SevenNet-l3i5 (machine-learned potential) predicts that Ga3AlSbAs3 in P3m1 has a cell volume per atom of 25 Å^3/atom. HSE06 gives niobium titanium antimonide (NbTiSb) in P4/nmm a formation energy from the elements of -0.3 eV atom⁻¹. PBEsol gives K2ZnCdSTe2 in Cm a harmonic mean of the directional hole effective masses of 0.443 m₀, a G_Hill of 9.16 GPa, a VRH-averaged elastic modulus E of 23.99 GPa, a Γ-point frequency of the computational cell's topmost phonon branch of 340.3 cm-1, an excess enthalpy over a mechanical mixture of C2/m K2Cd2STe2 and C2/m K2Zn2STe2 of 6.246 meV atom⁻¹ and a Poisson's ratio ν_H in the Hill approximation of 0.310. r2SCAN gives AgHg2InSe3S in Cm a S–neighbour distance averaged over the 4 closest atoms of 2.642 angstrom and a Se–neighbour distance averaged over the 4 closest atoms of 2.634 angstrom.